amorphous indium-zinc oxide (2:1 In:Zn), In atom (bonded to 6 O at 2.05 to 2.38 Å), defect-free, quenched sample 3 / r2SCAN with semicore states (remark: such values missed their lab check, which had only other elements; a learned potential made the glass) / quadrupole coupling C_Q of ¹¹⁵In: 208 MHz